Simulation summary

Task: estimate the rev-vdW-DF2 result for the band of the O-H stretch of hydrogen-bonded OH2 bonded to La (one mode per cell) at the reacting site after the step La-O-H* + Hf(NMe2)4 → La-O-Hf(NMe2)3* + HNMe2 (earlier: LaCp3 binds at O-H and loses Cp as CpH, then H2O replaces the grafted group's Cp with OH, releasing CpH (twice)) on hydroxylated α-cristobalite SiO2(101) (single silanols, 4.9 OH/nm²) (1.6 nm² supercell) (remark: such values missed their lab check in r2SCAN+rVV10; other bonds also changed, which the equation doesn't show; the product may have lower forms).
Answer: harmonic wavenumber 3068 cm-1